Within PBEsol ΔSCF on r2SCAN+rVV10 geometries, a surface Ti atom (bonded to 5 N and H; 0.1 Å below the adsorbate-free surface's top heavy atom) beside the adsorbed product of the step Si2H6 → SiH3* + SiH3* on clean TiN(100) surface (adsorption density 0.86 nm⁻²) (remark: its lab check passed, but had no case like this; the product may have lower forms) is found to have a core-level Ti 2p3/2 binding-energy shift (relative to the substrate's own line) of -0.06 eV.
A surface Ti atom (bonded to 5 O, and to O of the adsorbate; 1.5 Å below the adsorbate-free surface's top heavy atom) beside the adsorbed product of the step O-Ti(OtBu)3* + H2O → O-Ti(OH)(OtBu)2* + tBuOH (earlier: Ti(OtBu)4 binds at O-H and loses OtBu as tBuOH) on (001)-oriented anatase TiO₂ after surface hydroxylation (4.7 × 10¹⁴ terminal OH groups/cm²) (adsorption density 0.78 nm⁻²) was studied in PBEsol ΔSCF on r2SCAN+rVV10 geometries (remark: its lab check passed, but had no case like this; the real surface's full reconstruction is left out; the product may have lower forms; less sure for a transition metal in a compound), where its core-level Ti 2p3/2 binding-energy shift (relative to the substrate's own line) equals -0.09 eV.
Within RPBE ΔSCF on r2SCAN+rVV10 geometries, a surface Ti atom (bonded to 8 Si, and to O of the adsorbate; 0.2 Å above the adsorbate-free surface's top heavy atom) beside intact adsorbed MoOCl4 on clean C54-TiSi₂(001) slab (adsorption density 0.64 nm⁻²) (remark: its lab check passed, but had no case like this; the thin slab distorts; the surface is metastable, as it has a lower form; partly dissociated, with a bond stretched by over 18%; at best metastable, as a reacted form is lower) is found to have a core-level Ti 2p3/2 binding-energy shift (relative to the substrate's own line) of 0.77 eV.